Computed values

monoclinic CaCdAs (C2/m), using the CaZnAs cell parameters by HSE06 → elastic Debye temperature 247.8 K
SnSi4 (Imm2) by PBEsol → elastic Debye temperature 444.1 K
monoclinic SrMgAg2Au3 (C2) by PBEsol → elastic Debye temperature 199.2 K
orthorhombic CaAuO2 (Cmmm) by r2SCAN → elastic Debye temperature 324.4 K
orthorhombic Ti3SiGe (Cmcm) by PBEsol → elastic Debye temperature 440.3 K
trigonal SrZrTeO6 (P312) by r2SCAN → elastic Debye temperature 404.2 K
Mg2SnGeP4 (I-4) by r2SCAN → elastic Debye temperature 368.8 K
Ti5Pb (Cmmm) by HSE06 → elastic Debye temperature 373.6 K
CsKLiSb (P21/m), on the lattice of CsRbLiSb by PBEsol → elastic Debye temperature 135.2 K
gamma-titanium monoaluminide (P4/mmm) by SG4 → elastic Debye temperature 560.4 K
monoclinic SrSe2 (C2/c), using the CaSe2 cell parameters by PBEsol → elastic Debye temperature 209.9 K
Sr5PbSe6 (P-31m) by r2SCAN → elastic Debye temperature 242.9 K